formula; symmetry; case; theory; remark; theoretical Eg [eV]; measured
(101) Y₅Ag surface; No. 123; t_film = 13.6 Å; BLYP; -; 0.0; -
GaAlSeS; No. 156; -; M06-SX; -; 2.3; -
Cu₄ZrS₄; No. 121; -; hybrid DFT (HSE06); -; 2.9; -
(001) La₂HfZrPt₂ surface; No. 72; t_film = 4.7 Å; HISS; -; 0.0; -
SnS₂; No. 122; -; DFT (r2SCAN); -; 2.4; SnS2 (berndtite, P-3m1): band gap = 2.1 eV
orthorhombic SiAs₂; No. 55; two-dimensional structure, N = 3 layers; HSE06+D3; -; 1.8; -
(311) β-W surface; -; t_film = 5.9 Å; r2SCAN+SOC; -; 0.0; bulk W (β, Pm-3n): band gap = 0 eV (a metal, no gap)
Hf₄Ni₄Al₂SbAs; No. 82; -; DSH; -; 0.3; -
(112̄0) YbAgBi surface; No. 186; t_film = 9.6 Å; EV93; "doubtful: so small a gap may close between the k-points; 4f levels left out"; 0.0; -
TaSn₃S₆Se₂; No. 6; -; DFT (r2SCAN); -; 0.0; -
Ti2PS2; R-3m; sheet, 2 layers; DFT (LDA); -; 0.0; -
BaGa2O4; P6322; -; DFT (r2SCAN); -; 3.7; -
(101) Tl₂PtCl₄Br₂ surface; No. 139; t_film = 5.7 Å; hybrid DFT (HSE06); -; 2.8; -
(110) Ca₃AgIn₂ surface; No. 123; t_film = 7.8 Å; hybrid DFT (HSE06); -; 0.0; -
(001) Gd2S3-type Y₂O₃ surface; No. 62; t_film = 19.2 Å; hybrid DFT (HSE06); -; 3.6; bulk Y2O3 (cubic, Ia-3): band gap = 5.6 eV
ZrPd2Sb; P63/mmc; -; DFT (PBEsol); -; 0.0; -
(001) CsI₄ surface; No. 14; t_film = 15.3 Å; hybrid DFT (HSE06); -; 2.7; -
(100) Lu₂Au₂In surface; No. 127; t_film = 7.7 Å; DFT (r2SCAN); -; 0.0; -
(101̄0) CoO surface; No. 186; t_film = 9.3 Å; DFT (PBEsol); not the ground state; 0.0; -
Ag₂AlF₅; -; (010)-cut slab, slab thickness of about 14 Å, indexed in the ordered cell, F atoms nearest the surface replaced with Br; HSEsol; -; 1.7; -
SiSSe; P21/c; -; DFT (LDA); -; 2.7; -
NiRu2Si2; Pmma; -; DFT (r2SCAN); -; 0.0; -
Ni₂Zr₂Ge₃; No. 63; -; DFT (r2SCAN); -; 0.0; -
(110) Fe₃Pt₂Pd surface; No. 123; t_film = 7.6 Å; PBEsol+DMFT; -; 0.0; -